| Crystal | Case | Functional | Remark | Result |
|---|---|---|---|---|
| clean m-ZrO2(-111) | surface O atom (bonded to 3 Zr, and to Hf of the adsorbate; 0.3 Å below the adsorbate-free surface's top heavy atom) beside the adsorbed product of the step HfCl3* → HfCl2* + Cl* (earlier: HfCl4 dissociates at its bond to Cl), areal coverage of 0.75 per square nanometer | HSE06 ΔSCF on r²SCAN+rVV10 geometries | its lab check passed, but had no case like this; the product may have lower forms | binding energy Eb of the oxygen 1s level with respect to the vacuum level of the surface without adsorbates (calibrated to one measured line) 535.63 eV; O 1s relative binding energy (substrate line set to zero) 0.45 eV |
| α-cristobalite SiO2(101) with 4.9 single silanols per nm² | etch step (*O)3Si(CH3) + HCl(g) → (*O)2SiCl(CH3) + *OH (HCl breaking the Si-O back bond), 1.63 nm² cell | r²SCAN+rVV10 | charges from the smooth valence density | sum of the Bader charges of the atoms from the gas phase at the TS -0.03 e; total Bader charge of the gas-derived atoms in the adsorbed product state -0.10 e |
| gaseous MoCl3 | name: molybdenum trichloride | ωB97M-V//ωB97X-D3(BJ) | - | Mo 4d contribution to the orbital from which the electron is removed in vertical ionisation 70 %; Cl 3p contribution to the orbital from which the electron is removed in vertical ionisation 28 %; RMS radius of the orbital vacated by vertical ionization 1.6 Å |
| amorphous indium zinc oxide with an atomic In:Zn ratio of 2:1 | O atom (of a hydroxyl; neighbours Zn at 2.14 Å (which has 5 O), In at 2.17 Å (6 O), In at 2.22 Å (6 O); H at 0.980 Å; 0.98 Å from the defect) at interstitial H (charge +1; as a hydroxyl; nearest metals In at 2.6 Å, In at 2.6 Å, Zn at 2.7 Å, Zn at 2.8 Å and Zn at 3.0 Å) | r²SCAN ΔSCF | a learned potential made the glass; includes a lasting rearrangement of the glass; without the cell's charged background, about 0.2 eV higher per unit of positive charge | O 1s BE shift vs. mean O BE of the defect-free film 1.87 eV |
| zinc and molybdenum co-doped tetragonal-phase ZrO2 (P42/nmc), at 3.12% and 3.12% of cation sites, respectively | fully relaxed, single Zr30ZnMoO64 SQS | hybrid DFT (HSE06) | not checked against measurements | calculated band-gap energy (counting any defect levels) 3.84 eV |
| atomic H adsorbed on Ru(0001) precovered with 15.7 Si per nm² | 1.59 nm² cell | RPBE//rev-vdW-DF2 | the same calculation in rev-vdW-DF2 missed its lab check on clean surfaces; the search may have missed a lower arrangement of the layer | reaction energy of formation from gaseous H2 -0.30 eV |
| free-standing 2H-WSe2 monolayer with P replacing one Se atom and a neighbouring Se atom missing from the same plane | - | r²SCAN+rVV10 | depends on the cell's size; such values missed their lab check | (+/0) donor level above the valence band -0.29 eV; (+/0) donor level below the conduction band 1.99 eV; defect level ε(+1/0) with respect to the vacuum level -5.63 eV |
| the reaction SiCl(CH3)2* → SiClCH3* + CH3* on Cu(111) | - | rev-vdW-DF2 | not checked against measurements | energy of reaction with all species adsorbed separately 0.87 eV |
| polar orthorhombic (Pca21) Hf0.5Zr0.5O2 with Lu on 6.25% of the cation sites and compensating vacancies on 1.56% of the O sites | stress-free, one quasi-random Hf15Zr15Lu2O63 cell, single domain, axis 1 the long one and 3 along the polarization as counted from fluorite | DFT-LDA | not checked against measurements | piezoelectric coefficient e33 -1.44 C/m²; piezoelectric coefficient e31 -0.90 C/m²; piezoelectric coefficient e32 -1.40 C/m²; piezoelectric coefficient e15 -0.10 C/m²; piezoelectric coefficient e24 0.73 C/m² |
| Si segregant at the N-terminated Cu(111)/WC-type TaN(0001) coincidence interface | substituting at the most open Cu lattice site, areal density one solute per 0.66 nm², 4:3 cell matching, rotation angle 30°, TaN in-plane strains of -0.6% and -0.6% | DFT (r2SCAN) | not checked against measurements; an idealized interface, with no sites tried inside the TaN | E_seg relative to a substitutional site in bulk Cu (negative if bound) 0.11 eV |
| non-crystalline Y2O3 | reaction Y-O + H2O → Y-OH + H-O of one molecule with one Y-O bond, attack on the Y of an YO6 unit at one 2.32 Å bond chosen for a low saddle point, leaving O shared by 3 Y at 96° and 131° to that bond | PBE0-D3(BJ) on r²SCAN+rVV10 geometries | the same calculation in r2SCAN+rVV10 missed its lab check on reaction energies; a learned potential made the glass; other bonds change too; the search is unsure in glasses with a metal; the molecule falls apart with no barrier | reaction energy relative to the gas-phase molecule and the pristine glass (negative = exothermic) -1.40 eV |
| clean (010)-oriented NiSi surface (Pnma convention, b shorter than a and c) | surface Ni atom (bonded to 4 Si, and to Br of the adsorbate; 0.2 Å above the adsorbate-free surface's top heavy atom) beside reacted SiBr4 (split into Br3Si (on Ni and Si) and Br (on Si)), areal coverage of 0.89 per square nanometer | RPBE ΔSCF on r²SCAN+rVV10 geometries | its lab check passed, but had no case like this; the thin slab distorts; the surface is metastable, as it has a lower form; other products may be lower | Ni 2p3/2 relative binding energy (substrate line set to zero) -0.83 eV |
| Ge-adatom defect on free-standing monolayer GeS in the puckered phase | - | r²SCAN+rVV10 + SOC | such values missed their lab check | (2+/+) double donor level above the valence band -0.06 eV; (2+/+) double donor level below the conduction band 2.02 eV; defect level ε(+2/+1) with respect to the vacuum level -5.40 eV; (+/0) donor level above the valence band 0.58 eV; (+/0) donor level below the conduction band 1.38 eV; defect level ε(+1/0) with respect to the vacuum level -4.76 eV |
| GaN | Sc_Ga–H_i center, charge +1, Cs symmetry, local vibrational mode: the 3rd highest of 5, a bend or wag of H across its bond to N | PBEsol at r²SCAN's lattice | - | harmonic frequency ω 932 cm^-1 |
| the gas-phase protolysis SiCl4 + H2O2 → SiCl3OOH + HCl | - | CCSD(T)//ωB97X-D3(BJ) | the same calculation in ωB97M-V missed its lab check on activation energies | singlet TS enthalpy relative to isolated reactants (T = 298 K) 105.9 kJ/mol |
| SiCl2 on a C54 TiSi2(131) surface terminated by both Si and Ti atoms (indexed with a < b < c) | - | detailed balance with unit sticking on optB88-vdW//rev-vdW-DF2 | the same calculation in rev-vdW-DF2 missed its lab check on binding energies; some starts fell apart, so it may be short-lived | log10 k_des (s⁻¹) at 200 °C -17.4; log10 k_des (s⁻¹) at 300 °C -11.4; log10 k_des (s⁻¹) at 400 °C -7.2 |
| reaction AlH(CH3)2Cl* + CoCl* → Al(CH3)2Cl* + CoHCl* on the Al/Co-terminated CoAl(110) surface | - | optB88-vdW//rev-vdW-DF2 | the same calculation in rev-vdW-DF2 missed its lab check; the program warned about an electronic state; the path may rise further; only an estimate, as no saddle converged | activation energy relative to the separately adsorbed reactants 0.75 eV |
| the 180° domain wall on (010) in polar orthorhombic (Pca21) HfO2 | with the tetragonal pattern kept and the polar layers in register, strained across the polar axis by -1.5% along a and 0% along b | LDA on r²SCAN+rVV10 geometries | not checked against measurements | EDW 455 mJ/m²; Eb for whole-wall migration by one step, oxygen staying within its cation tetrahedron 33.7 mJ/m² |
| uncovered (110) face of molybdenum | surface Mo atom (bonded to 10 Mo, and to N of the adsorbate; 0.1 Å above the adsorbate-free surface's top heavy atom; one of 2 alike) beside intact adsorbed 1,2,4-triazole, areal coverage of 0.89 per square nanometer | r²SCAN+rVV10 | - | min. Mo-Mo bond distance 2.68 Å; longest Mo-Mo bond distance 3.20 Å; surface–adsorbate Mo–N bond length 2.16 Å |
| tetragonal P42/nmc HfO2 with B substituting 6.25% of the cation sites and charge-compensating vacancies on 1.56% of the O sites | fully relaxed, single Hf30B2O63 SQS | r²SCAN+rVV10 | the tetragonal cell is distorted, and is tetragonal only on average | unit-cell volume per cation site 32.96 Å³ |
| 2H-stacked WSe2 (P63/mmc) in which niobium substitutes for 2% of the tungsten atoms (impurity density 3.2×10²⁰ cm⁻³) | layered crystal in bulk form, neutral dopant superlattice, r2SCAN+rVV10 cell parameters of the undoped host, SOC excluded | r²SCAN on r²SCAN+rVV10 geometries | the same calculation in HSE06 missed its lab check | c-axis optical mass m*_opt (undoped host, rigid bands, same hole concentration) 0.962 m0; rigid-band basal-plane (⊥ c) hole optical mass of the dopant-free host at the same carrier concentration 0.810 m0 |
| the gas-phase dissociative ionization e⁻ + TeH(SiMe3) → TeH⁺ + SiMe3 + 2 e⁻ | - | B2GP-PLYP-D3(BJ)//ωB97X-D3(BJ) | not checked against measurements | reaction threshold energy from thermochemistry at 0 K 11.91 eV |
| LaF3 (0001) | reaction La(THF)* + 3 F* → La vacancy + LaF3(THF)(g) at a top La atom (originally bonded to 9 F), 1.33 nm² supercell | RPBE//r²SCAN+rVV10 | not checked against measurements | energy required for desorption of the etch product 2.43 eV |
| dissociation of gaseous GaCl2(OH2) into GaCl2 and H2O | - | ωB97M-V//ωB97X-D3(BJ) | not checked against measurements | bond dissociation energy D_0 0.60 eV |